Formula  Space group  Case  Theory  Remark  Result
the reaction WCl6(g) + 3/2 Si2H6(g) → W(s) + 3 SiCl2(g) + 9/2 H2(g)  -  -  CCSD(T) with measured sublimation enthalpies  -  reaction enthalpy at 298 K -0.48 eV
β-Ga₂O₃  C2/m  Zr_Ga-V_Ga associate, on the Ga site with 4 O neighbours at a mean 1.84 Å and the Ga site with 4 O neighbours at a mean 1.84 Å, net spin 1 μB at charge -1 and 0 μB at charge -2, in a metastable form at charge -1  r2SCAN + one-dimensional multiphonon theory with HSE06 coupling  it has rearranged away from the named sites; one charge is never the lowest (negative U); such values missed their lab check badly, and real capture can be far faster  direct multiphonon capture cross-section at 300 K (electron capture at charge -1) 2.7e-20 cm²
H diffusion along the Σ13 (431)[-111] symmetric tilt grain boundary in bcc Mo  -  -  DFT (r2SCAN)  this method missed its lab check  migration barrier of the interstitial H (along [-111]) 0.26 eV; migration barrier of the interstitial H (along [2-57]) 0.80 eV
reaction Mo((CH3)3CN)2* → Mo((CH3)3CN)* + (CH3)3CN* on Mo/N-terminated β-Mo2N(001)  -  -  optB88-vdW//rev-vdW-DF2  this method puts whole depositions too far uphill; the program warned about an electronic state  reaction energy (each species adsorbed separately) 1.23 eV
bare alpha-quartz SiO₂ (0001) with a siloxane (Si–O–Si) bridged termination  -  Cl atom (in Cl3Hf; bonded to Hf; Cl-Hf 2.37 Å) of the adsorbed product of the step HfCl4 → HfCl3* + Cl*, coverage 0.70 per nm²  r2SCAN on r2SCAN+rVV10 geometries  the product may have lower forms  Bader charge of Cl (ground state) -0.63 e; Bader charge of Cl (with the core hole, counting its charge) 0.09 e; adsorbate's gain of Bader electrons with the core hole (which overstates the charge transfer) 0.15
cubic Y2O3  Ia-3  vacancy of O next to a vacancy of Y, charge -2, spin 1/2, on the Y site with 6 O at a mean 2.28 Å, about C1 symmetry, nucleus: Y with 5 O at 2.22 to 2.30 Å, 4.2 Å from the atom with the most spin  hybrid DFT (HSE06)  -  net spin on the atom (in its Voronoi cell) 0.265 electrons; net s spin on the atom (in its PAW sphere) 0.017 electrons; net p spin on the atom (in its PAW sphere) 0.048 electrons; net d spin on the atom (in its PAW sphere) 0.054 electrons; net f spin on the atom (in its PAW sphere) 0.003 electrons
initially bare Au(100), after adsorbing 3.0 F per nm²  -  reaction HF(g) → F(surface) + 1/2 H2(g), 1.34 nm² cell  r2SCAN+rVV10  this method missed its lab check  mean reaction energy (from zero up to this coverage) 0.55 eV
a single Sb adatom at an A step (with a square microfacet) of Ru(0001)  -  -  transition-state theory on RPBE with PBEsol's prefactor  the same calculation in r2SCAN+rVV10 missed its lab check on barriers; the prefactor is assumed, and may be tenfold off  rate per path of descending the step by exchange (25 °C) 0.068 s⁻¹; rate per path of descending the step by exchange (100 °C) 34 s⁻¹; rate per path of descending the step by exchange (250 °C) 41000 s⁻¹; rate per path of descending the step by exchange (400 °C) 2.1e+06 s⁻¹
[Ba(NO₃)(OH)(H₂O)₇] species in an aqueous medium  -  roughly tricapped trigonal prismatic, singlet, ligand bound by 1 O; ligand, in any protonation state: nitrate  ωB97M-V/SMD//B3LYP-D4 with no outer waters  -  Wiberg bond order from Ba to the ligand's O 0.06; highest Wiberg bond order from Ba to water 0.04
hexafluorobutadiene adsorbed on aminated monoclinic HfO2(001), with 3.8 bridging NH2 and 3.8 bridging OH per nm²  -  coverage 0.95 per nm², intact  HSE06-D3//r2SCAN+rVV10  not checked against measurements; the surface is metastable, as it has a lower form; at best metastable, as a reacted form is lower in r2SCAN+rVV10  adsorption energy (negative if bound) -0.52 eV
clean (110) surface of tantalum  -  surface Ta atom (bonded to 10 Ta, and to Mo and Cl of the adsorbate; level with the adsorbate-free surface's top heavy atom) beside reacted MoCl5 (split into Mo (on Ta) and 5 × Cl (on Ta)), coverage 0.81 per nm²  PBEsol ΔSCF on r2SCAN+rVV10 geometries  its lab check passed, but had no case like this; other products may be lower  core-level Ta 4f7/2 binding energy (from the Fermi level, calibrated to one measured line) 21.88 eV; core-level Ta 4f7/2 binding-energy shift (relative to the substrate's own line) 0.32 eV
amorphous multicomponent oxide with In, Ga and Zn cations in a mole ratio of 3:1:1  -  Ga atom (neighbours O at 1.85, 1.85 and 2.03 Å; nearest metal In at 3.17 Å; 3.23 Å from the defect) with the most spin in its sphere at an O vacancy holding one H (charge 0; as H on metal; the missing O was bonded to 2 In and 2 Zn; nearest metals Zn at 1.8 Å, In at 2.1 Å, Zn at 2.5 Å, In at 2.5 Å and Zn at 3.7 Å)  HSE06 on r2SCAN geometries  not checked against measurements; a learned potential made the glass; it may ionize in a larger cell; this method's Ga and In couplings were 30 to 70% too small in two measured radicals; the isotropic part lacks core polarization; this form is never the stable one in HSE06  isotropic ⁶⁹Ga hyperfine coupling 3766 MHz; principal ⁶⁹Ga hyperfine value (smallest in size) 3689 MHz; principal ⁶⁹Ga hyperfine value (middle in size) 3689 MHz; principal ⁶⁹Ga hyperfine value (largest in size) 3920 MHz
amorphous Al3O3N  -  reaction Al-O + HCl → Al-Cl + H-O of one molecule with one Al-O bond, at one 1.76 Å bond picked as typical, with the attacked Al bonded to 2 O and 2 N, and the leaving O to 3 Al at angles of 93° and 137° to the bond, at the transition state  r2SCAN+rVV10  a learned potential made the glass; other bonds change too; the attacked bond doesn't fully break  imaginary wavenumber with the rest of the glass held still 349 cm-1; distance from the attacked Al to the leaving O 1.82 Å; distance from the attacked Al to the molecule's Cl 2.71 Å; distance from the molecule's Cl to the transferred H 1.34 Å; distance from the leaving O to the transferred H 1.55 Å
amorphous In-Zn oxide (In:Zn = 5:1)  -  In atom (bonded to 5 O; to 6 O without the defect; 2.45 Å from the defect) at an O vacancy (charge +2; the missing O was bonded to 2 In and 1 Zn; nearest metals Zn at 2.3 Å, In at 2.3 Å, In at 2.5 Å, Zn at 3.0 Å and Zn at 3.1 Å)  DFT (r2SCAN)  not checked against measurements; a learned potential made the glass; without the cell's charged background, about 0.2 eV higher per unit of positive charge; with the core hole its sign may differ  initial-state In 1s binding-energy shift (relative to its element's mean in the defect-free film) -0.13 eV; initial-state In 1s binding-energy shift (relative to the same atom without the defect) 0.56 eV
amorphous In-Ga oxide (In:Ga = 2:1)  -  Ga atom (bonded to 4 O; 3.82 Å from the defect) at an O vacancy (charge +2; the missing O was bonded to 3 In; nearest metals In at 1.8 Å, In at 2.1 Å, In at 2.5 Å, In at 3.3 Å and Ga at 3.3 Å)  DFT (r2SCAN)  not checked against measurements; a learned potential made the glass; includes a lasting rearrangement of the glass; without the cell's charged background, about 0.2 eV higher per unit of positive charge; with the core hole its sign may differ  initial-state Ga 1s binding-energy shift (relative to its element's mean in the defect-free film) 0.66 eV; initial-state Ga 1s binding-energy shift (relative to the same atom without the defect) 0.31 eV
HfSiO₄  I4₁/amd  point defect Cu_Hf, charge 0, spin 3/2, about Cs symmetry  r2SCAN on HSE06 geometries  a lower, rearranged state exists; the ground state is unsure  net spin on all the Cu atoms 1.03 electrons; net spin on all the Hf atoms -0.01 electrons; net spin on all the O atoms 1.99 electrons; net spin on all the Si atoms -0.01 electrons
amorphous Ga-Zn oxide (Ga:Zn = 2:1)  -  O atom (bonded to 2 Ga and 1 Zn at 1.85 to 1.90 Å) (the lower in coupling of 2 such), defect-free, quenched sample 3  DFT (r2SCAN)  such values missed their lab check; a learned potential made the glass  quadrupole coupling C_Q of ¹⁷O 3.57 MHz; field-gradient asymmetry η 0.26
a single Zr adatom on Cu(111)  -  -  r2SCAN+rVV10  functionals disagree on its spin  distance to the nearest Cu atom (at its lowest site) 2.46 Å; height above the clean surface's outermost atom (at its lowest site) 1.94 Å; Bader charge (at its lowest site) 1.06 e; magnitude of its Hirshfeld spin moment (at its lowest site) 1.34 μB
aqueous cleavage of the Si-Ge bond of Si(OH)2-Ge on an edge of a ten-atom cage cut from silicon and capped with H, as on a (100) face, with Si elsewhere (a cluster model of SiGe) by OH⁻  -  3 further explicit waters, etchant at 1 mol/L, associative path  r2SCAN-D4/SMD//B3LYP-D4  this method missed its lab check; in ωB97M-V/SMD it lies below a neighboring minimum, so is no barrier from that side  Gibbs energy of the second transition state relative to the separated reactants (Si-Ge breaks, 25 °C) -9.2 kJ/mol
Zn atom added to borophosphosilicate glass (3 B : 2 P : 14 Si)  -  mean over cells' lowest sites  r2SCAN+rVV10 on r2SCAN geometries  not checked against measurements; the glass is a bond-switching model  transition level above valence band (+2/+1) 2.46 eV; transition level above valence band (+1/0) 2.68 eV
rock-salt MgO  -  F_O-N_O associate, charge +1, spin 1/2, about C2 symmetry, nucleus: Mg with 5 O at 2.05 to 2.11 Å and 1 N at 2.17 Å, 2.17 Å from the atom with the most spin, mean of 2 alike  hybrid DFT (HSE06)  -  quadrupole coupling eQVzz/h of ²⁵Mg 2.14 MHz; field-gradient asymmetry η 0.24; net spin on the atom (in its Voronoi cell) 0.034 electrons; net s spin on the atom (in its PAW sphere) 0.002 electrons; net p spin on the atom (in its PAW sphere) 0.007 electrons; net d spin on the atom (in its PAW sphere) 0.005 electrons
MoP  P-6m2  dissolved Ga, rich limits set by the pure elements or spontaneous vacancies, ignoring other compounds  RPBE on r2SCAN geometries  the same calculation in r2SCAN missed its lab check  equilibrium activation energy of diffusion by P vacancies, from its most stable site (Mo-rich) 3.36 eV; equilibrium activation energy of diffusion by P vacancies, from its most stable site (P-rich) 4.61 eV
tantalum aluminum carbide Ta₂AlC  P6₃/mmc  Sc diffusing by the vacancy mechanism, starting from Sc on Al's site and a vacancy of Al, whose lowest pair has Sc moved to Ta's site  DFT (r2SCAN)  -  magnetic moment of Sc (at the transition state) 0 μB; relaxation volume (at the transition state) 7.1 Å³; shortest Sc-Ta distance (at the transition state) 2.67 Å; shortest Sc-Al distance (at the transition state) 2.68 Å
the aqueous cleavage of the Si-Si bond of SiF3-SiH2PH2 (a cluster model of phosphorus-doped silicon) by F⁻  -  3 further explicit waters, etchant at 1 mol/L, an alternative to the lowest path found, associative path  r2SCAN-D4/SMD//B3LYP-D4  this method missed its lab check; rough, as a constrained structure stands in for a saddle  Gibbs energy barrier at 25 °C (largest rise from the reactants or any minimum reached first) 67.0 kJ/mol